Simulation summary

According to DFT (r2SCAN), O interstitial near the amorphous HfO2/amorphous In2O3 interface (2.9 Å into the amorphous In2O3 from interface 2, bonded to 1 Hf + 2 In at charge +1, bonded to 4 In at charge -2, Fermi level at the VBM of amorphous In2O3, against O2 molecules) (remark: one site in one model; not converged with the cell's size; not checked against measurements) has a ΔE_f, charge state -2 of 3.10 eV. At the harmonic transition-state theory on r²SCAN+rVV10//rev-vdW-DF2 level, the reaction Sc(MeCp)3* → Sc(cyclo[C(CH2)CHCHCHCH])(MeCp)2* + H* on Al/Sc-terminated Al3Sc(111) precovered with 2.5 CH3CH(CH2)CH3 per nm² (2.03 nm² of surface per periodic cell) (remark: the same calculation in rev-vdW-DF2 missed its lab check on clean surfaces' barriers; the surface itself rearranges; the layer rearranges into a higher form than its reference, and a lower one may exist; may be too fast, as any rise to the separated fragments isn't counted) shows a log10(k_f/s⁻¹) at 200 °C of -0.7, a log10(k_f/s⁻¹) at 300 °C of 1.7 and a log10(k_f/s⁻¹) at 400 °C of 3.3. According to hybrid DFT (HSE06), Au on Ga's site in beta-Ga2O3 in C2/m (on the Ga site with 6 O neighbours at a mean 2.00 Å, net spin 0 μB at charge +2 and 1 μB at charge +1) (remark: such energies were too low in their lab check) has a vertical emission energy for radiative electron capture at charge state +2 of 1.51 eV and an E_opt (vertical), electron photoionization to the conduction band from charge +1 of 4.10 eV. At the HSE06 (partly with r²SCAN force constants) + T-matrix and Boltzmann transport level, the N interstitial (N_i) in α-Al2O3 (defects of charge +3 at 1×10²⁰ cm⁻³, no scattering by free electrons or holes, mean over crystal directions) (remark: the same calculation in r2SCAN missed its lab check on dopants that give free carriers; the defect's scattering is probably a little low) shows a relative lowering of the 300 K lattice thermal conductivity of 28 % and an added lattice thermal resistivity Δ(1/κ_L) at 300 K of 11 m K/kW. According to r²SCAN ΔSCF on r²SCAN+rVV10 geometries, a surface O atom (bonded to H and Zn, and to Zn of the adsorbate; donating an H bond to O; 0.6 Å above the adsorbate-free surface's top heavy atom; one of 2 alike) beside reacted ZnEt2 (split into C2H5Zn (on O) and C2H5 (on Zn)) on hydroxylated wurtzite ZnO(0001) with a bridging OH density of 5.6 × 10¹⁴ cm⁻² (coverage 0.92 × 10¹⁴ cm⁻²) (remark: its lab check passed, but had no case like this; the slab has an unscreened polarization field; other products may be lower) has a final-state contribution to the O 1s core-level shift relative to the substrate peak of 1.08 eV. According to HSE06-D3(BJ)//r²SCAN+rVV10, the ligand transfer Cl* + CF3COOH → CF3COO* + HCl, which hands CF3COO to a top Hf atom (originally bonded to 4 O and 3 Cl) on chlorine-terminated m-HfO2(-111) with a Cl surface density of 9.2 nm⁻² (simulation cell with a 1.31 nm² cross-section parallel to the surface) (remark: r2SCAN+rVV10 missed its lab check on barriers; a far lower form of the product probably exists; a lower path may exist; includes the strain of a crowded layer) has a reverse barrier from the adsorbed products of 1.04 eV. At the transition-state theory on rev-vdW-DF2//r²SCAN+rVV10 level, the reaction O-H* + O-SiHMe2* → (O)2SiMe2* + H2 (later ligand exchange; following O-H* + SiH2Me2 → O-SiHMe2* + H2; the grafted Si is bonded to one O of the surface) on amorphous SiO2 with 4.1 OH/nm² (cell cross-section 1.45 nm² parallel to the surface) (remark: r2SCAN+rVV10 missed its lab check on barriers; one patch of a glass that a learned potential made) shows a log10 k (k in s⁻¹) at 100 °C of -7.6, a log10 k (k in s⁻¹) at 200 °C of -3.6, a log10 k (k in s⁻¹) at 300 °C of -1.1 and a log10 k (k in s⁻¹) at 400 °C of 0.7. At the LDA on r²SCAN+rVV10 geometries level, (0001)-oriented wurtzite Al0.67Sc0.33N sandwiched between bottom Mo(110) and top W(110) in short circuit (8 cation planes thick, ordered alloy with zigzag chains of the rarer cation, bcc Mo and bcc W strained to fit the film, abrupt single-domain model) (remark: not checked against measurements) shows a ΔΦ_Bn (mean of top and bottom interfaces, up minus down polarization) of 0.10 eV and an energy difference between polarization states (up minus down) of -0.17 J/m^2. At the r²SCAN+rVV10 with HSE06 band edges level, a Ca substitutional on Ge (Ca_Ge) in orthorhombic GeSe (chemical potentials referenced to the elemental phases) (remark: not checked against measurements) shows a formation energy with the Fermi level at midgap of -3.58 eV and a lowest-formation-energy charge state at midgap of 0.00 e. At the LC-ωPBE-D3(BJ)/SMD//B3LYP-D4 level, the aqueous cleavage of the W-O bond of WO2(OH)-OWO2OH (a cluster model of WO3) by HCl (3 further explicit waters, etchant at 1 mol/L, its parts already together, a path on which the metal first binds the new group) (remark: this method missed its lab check; the metal has fewer neighbors than in many solids, so may react far more easily than its film; the metal may hold too few waters; ωB97M-V's barriers on metals are below measured ones; forms with a further bridge, which can be much lower, were left out) shows a Gibbs free energy of activation ΔG‡ at 25 °C for the greatest climb from the reactants or any previously reached minimum of 45.7 kJ/mol and a log10 of the Eyring rate constant per bond (s⁻¹) at 25 °C and 1 M preassociated etchant of 4.8. At the HISS level, an O vacancy near the interface of amorphous Al2O3 on ZnO(11-20) (5.5 Å into the ZnO from interface 1, at a site bonded to 4 Zn) (remark: one site in one model; the same calculation in HSE06 missed its lab check) shows an effective electron correlation energy, U_eff, of the defect in charge state +1 of -0.48 eV. At the DFT (r2SCAN) level, Ir on Rh's site in RhAl in Pm-3m (remark: not checked against measurements) shows a solution energy of Ir relative to bulk Ir and bulk Rh of 0.24 eV. At the DFT (LDA) level, wurtzite AlN with 8.33% Sr and 8.33% Zr on the cation sublattice (σ = 0, Al40Sr4Zr4N48 SQS (one configuration), homogeneous P reversal, wurtzite → h-BN-like → inverted wurtzite) (remark: the same calculation in r2SCAN+rVV10 missed its lab check; real films switch at far lower fields) shows an intrinsic coercive field from max. dE/dP along the path, forward switching of 30.4 MV/cm and an intrinsic coercive field from the maximum slope of the switching path, backward of 24.5 MV/cm. At the DFT (r2SCAN) level, substitutional C on an Si site at the coincidence interface between Pnma NiSi(010) and Ta-terminated WC-type TaN(0001) (substitution at the most compressed Si site, coverage one solute per 1.42 nm², 5 and 19 surface cells matched, relative rotation 7.4°, TaN strained 3.5% and -3%) (remark: not checked against measurements; an idealized interface, with no sites tried inside the TaN) shows an impurity segregation energy with respect to a substitutional lattice site in bulk NiSi (negative if bound) of -1.51 eV. According to LAK on r²SCAN geometries, an In atom (bonded to 5 O; to 6 O without the defect; 2.59 Å from the defect) at an O vacancy (charge +2; the missing O was bonded to 2 In, 1 Ga and 1 Zn; nearest metals In at 1.9 Å, Ga at 2.0 Å, In at 2.6 Å, In at 2.9 Å and Zn at 3.2 Å) in In-Ga-Zn oxide (amorphous, 3:1:2 metal atomic ratio) (remark: such values missed their lab check, which had only other elements; a learned potential made the glass; includes a lasting rearrangement of the glass) has a ¹¹⁵In NMR quadrupolar coupling parameter C_Q of -267 MHz. At the HSE06 on r²SCAN geometries level, an In atom (neighbours O at 2.02, 2.14, 2.23 and 2.36 Å; H at 1.75 Å; nearest metal In at 3.16 Å; 1.75 Å from the defect) at an O vacancy with one H 2.1 Å away (charge -1; as H on metal; the missing O was bonded to 3 In; the metals nearest to the vacant site are In at 1.7 Å, In at 1.8 Å, In at 2.2 Å, In at 3.6 Å and In at 3.9 Å) in a-In-Zn-O (cation ratio In:Zn = 5:1) (remark: such values missed their lab check, which had only other elements; a learned potential made the glass; the structure isn't a minimum in HSE06; metals trap two of the electrons, and in HSE06 such forms are almost never as stable as charge +1) shows a ¹¹⁵In NMR quadrupolar coupling parameter C_Q of -438 MHz and an EFG asymmetry parameter η of 0.67. At the RPBE//r²SCAN+rVV10 level, the reaction N-H* + Ti(OEt)4 → N-Ti(OEt)3* + EtOH (first ligand exchange) on β-Si3N4(0001) slab with 6.0 NH2 and 6.0 NH surface sites per nm² (calculated in a cell of 1.50 square nanometers) (remark: r2SCAN+rVV10 missed its lab check on barriers) shows an E_act (adsorbed reactants → TS) of 0.84 eV, an energy of the transition state with respect to the infinitely separated reactants of 1.45 eV, a reverse barrier from the adsorbed products of 0.24 eV and an overall energy barrier including desorption (largest rise from any state to a subsequent one) of 1.45 eV. According to DFT (r2SCAN), the H-vacancy pair (H_i–v_Zn) in cubic ZnS (net charge -1 e) (remark: such values missed their lab check, which had only other elements) has an initial-state S 2p core-level binding energy shift relative to the pristine crystal for an atom 1.9 Å from the defect center of 0.48 eV, an initial-state S 2p BE shift vs. the perfect crystal (avg. of 3 atoms, 2.5 Å from defect center) of -1.19 eV, an initial-state Zn 2p BE shift vs. the perfect crystal (avg. of 3 atoms, 3.4 Å from defect center) of -0.13 eV, an initial-state Zn 2p BE shift vs. the perfect crystal (avg. of 6 atoms, 3.8 Å from defect center) of -0.55 eV and an initial-state Zn 2p BE shift vs. the perfect crystal (avg. of 3 atoms, 4.2 Å from defect center) of -0.59 eV. According to rev-vdW-DF2, CH2CHCHCH2 on Hf/N-terminated HfN(100) (remark: this method missed its lab check on binding energies) has a ΔG_ads (harmonic approximation, 200 °C, 10 Pa) of -1.06 eV, a ΔG_ads (harmonic approximation, 300 °C, 10 Pa) of -0.79 eV and a ΔG_ads (harmonic approximation, 400 °C, 10 Pa) of -0.51 eV. According to DD-RSH-CAM, interstitial Pt in ZnTe in F-43m (remark: a lower state may be missing; a charge may not be stable; this method missed its lab check on levels) has a ZPL (e⁻ capture at q = +1) of 2.47 eV, a relaxation energy for electron capture in charge state +1 of 0.17 eV, an average phonon energy ⟨ħω⟩ for electron trapping at a defect of charge +1 of 20 meV, a lower-bound Huang-Rhys factor for capture of an electron by the defect with charge +1 of 8.7, a classical NMP barrier (e⁻ capture, initial charge state +1) of 7.56 eV and a peak emission energy E_em for electron capture at charge +1 (if radiative) of 2.29 eV. According to hybrid DFT (HSE06), O-deficient site (V_O) with 2 H added, close to the a-Al2O3/a-SiO2 interface (in the amorphous Al2O3, 2.6 Å away from interface 1) (remark: one site in one model; the passivant doesn't stay bonded at the defect; includes a wider rearrangement of the stack; an unsure charge correction; this method missed its lab check) has a (+4/+2) charge transition level above the a-Al2O3 VBM of 1.77 eV. According to harmonic transition-state theory on RPBE//rev-vdW-DF2, N2H4* → 2 NH2* on (CH3)3CN-precovered Mo(321) (3.0 (CH3)3CN/nm²) (1.67 nm² of surface per periodic cell) (remark: the layer has a lower arrangement that the search missed; the layer rearranges into a higher form than its reference, and a lower one may exist; the search may have missed a lower arrangement of the layer) has a log10(k_f/s⁻¹) at 200 °C of 9.8, a log10(k_f/s⁻¹) at 300 °C of 10.5, a log10(k_f/s⁻¹) at 400 °C of 11.0 and a log10(k_rev/s⁻¹) at 300 °C, per site at unit coverages of -20.1. At the hybrid DFT (HSE06) level, the Li-Be pair (Li_Al–Be_Al) in w-AlN (charge -1, spin 1, about C1 symmetry, nucleus: Al with 4 N at 1.85 to 1.92 Å, 3.09 Å from the atom with the most spin) (remark: the isotropic part lacks core polarization) shows an isotropic component of the aluminum-27 hyperfine interaction of -13.2 MHz and a ²⁷Al anisotropic hyperfine constant b (A∥ = a + 2b) of 0.51 MHz. According to B3LYP-D4/C-PCM, the TS2 structure for aqueous-phase Si–O scission of Si(OSiH3)(OH)2-OSiH3 (a molecular model of SiO2) by the HF2⁻ anion (4 further explicit waters, etchant at 1 mol/L, associative path; at this point: H transfer) has a Si–O distance to the leaving group of 1.885 angstrom and an imaginary-mode frequency ν_i (magnitude) of 88 cm-1. According to harmonic transition-state theory on r²SCAN+rVV10//rev-vdW-DF2, the reaction Al(N(CH3)2)3* → Al(N(CH3)2)2* + N(CH3)2* on Al/Ni-terminated NiAl(110) precovered with 2.4 dmap per nm² (1.64 nm² cell, dmap: 1-dimethylamino-2-propoxide) (remark: the same calculation in rev-vdW-DF2 missed its lab check on clean surfaces' barriers; the surface itself rearranges; the layer rearranges into a higher form than its reference, and a lower one may exist; the layer has a lower arrangement that the search missed; may be too fast, as any rise to the separated fragments isn't counted) has a log10(k_f/s⁻¹) at 200 °C of 4.8, a log10(k_f/s⁻¹) at 300 °C of 6.3 and a log10(k_f/s⁻¹) at 400 °C of 7.4. According to DFT (r2SCAN), a Co substitutional on In (Co_In) in cubic In2O3 (In sublattice position coordinated by 6 O atoms, mean separation 2.18 Å, total spin magnetization 1 μB (charge state +1), 2 μB (charge state 0), metastable state of the 0 defect) (remark: a lower electronic state was found; such values missed their lab check) has a structural relaxation energy of the q = +1 state from the atomic positions of the q = 0 state of 0.87 eV, a Huang–Rhys factor S for relaxation in charge state +1 from the geometry of charge state 0 of 20, an effective harmonic phonon energy of the q = +1 potential energy curve in the +1/0 configuration coordinate diagram of 38 meV, a structural relaxation energy of the q = 0 state from the atomic positions of the q = +1 state of 0.91 eV, a Huang–Rhys factor S for relaxation in charge state 0 from the geometry of charge state +1 of 23 and an effective harmonic phonon energy of the q = 0 potential energy curve in the +1/0 configuration coordinate diagram of 34 meV. According to LAK on r²SCAN+rVV10 geometries, HfS2:N (space group P-3m1) with N substituting 1.04% of S, [N_S] = 3.1×10²⁰ cm⁻³ (bulk layered structure, periodically repeated neutral impurities, r2SCAN+rVV10 lattice of the pure host, spin-orbit coupling not included) (remark: the same calculation in HSE06 missed its lab check) has a hole optical effective mass along c from the rigid bands of the pristine host at equal carrier density of 0.360 m_0 and a hole optical effective mass perpendicular to c from the rigid bands of the pristine host at equal carrier density of 2.45 m_0. According to r²SCAN+rVV10, the reaction CoCp2 → Co(C5H5)* + C5H5* (dissociative adsorption) on clean tungsten (110) surface (cell cross-section 1.13 nm² parallel to the surface) (remark: the saddle covers only a later part of the step) has a zero-point vibrational energy correction to E_a, relative to an intermediate of -0.06 eV and a ΔZPE of the transition state relative to the separated reactants of -0.11 eV. At the DFT (r2SCAN) level, the O-Y pair (O_i–Y_La) in hexagonal La2O3 in P-3m1 (O site (4 × La, 2.37–2.45 Å), q = +2) shows a mean Bader charge on 2 O atoms at 1.4 Å from the defect centre of -0.77 e, a q_Bader(O) for one atom 2.7 Å from the defect center of -1.40 e, a mean Bader charge on 2 O atoms at 2.8 Å from the defect centre of -0.77 e, a q_Bader(La) for one atom 3.0 Å from the defect center of 2.13 e, a mean Bader charge on 2 O atoms at 3.2 Å from the defect centre of -1.38 e and a mean Bader charge on 2 La atoms at 3.2 Å from the defect centre of 2.08 e. According to LAK on r²SCAN geometries, an O atom (bonded to 3 In and 1 Zn at 1.97 to 2.34 Å) in In-Ga-Zn oxide (amorphous, 10:1:1 metal atomic ratio) (quenched, defect-free, sample ID 6) (remark: such values missed their lab check; a learned potential made the glass; the sign means little, as η is near 1) has a nuclear quadrupole coupling constant C_Q of ¹⁷O of 1.66 MHz. At the DFT (r2SCAN) level, a C dangling bond back-bonded to three Si atoms near the interface of SiO2 on the polar faces of 4H-SiC (model 3) (0.8 Å into the 4H-SiC from interface 2, the C face, (000-1), of 4H-SiC against SiO2, total charge 0, reaction: C-H → bare C + H on a nearby anion) (remark: one path at one site in one model; the same calculation in HSE06 missed its lab check) shows a forward energy barrier of 2.98 eV. According to DFT (r2SCAN), F on O's site next to Ti on Mg's site in MgO in Fm-3m (in its lowest form at each charge) (remark: the pair may not be bound; the supercell may bias an open shell's anisotropy; not checked against measurements) has a lowest diagonal component of the elastic dipole tensor in its principal axes, for charge state +2 and a Fermi level at the valence band edge (positive if it swells the crystal) of 5.3 eV, an intermediate principal double-force moment of the defect (elastic dipole, positive = expansive), charge +2, Fermi level at the top of the valence band of 6.9 eV and a largest elastic dipole eigenvalue at charge +2, Fermi energy at the valence-band maximum (positive if the lattice expands) of 7.4 eV.